First-principles data

compound	symmetry	theory	valence band effective density of states N_v at 300 K [cm^-3]	E(VB) − E(VB−1) in the spin channel of the valence-band maximum [eV]	absolute energy difference between the majority- and minority-spin VBMs [eV]
Ca2CrTiO6	P21/c	r²SCAN+U	4.5e+20	0.00	0.81
Y3CmV4O16	C222	r2SCAN	8.9e+20	0.00	0.80
K2Pu3O8(SeO3)2	P-1	r2SCAN	3.6e+20	0.08	0.45
Gd(SeO4)Cl	C2/m	r2SCAN	3.2e+20	0.29	0.05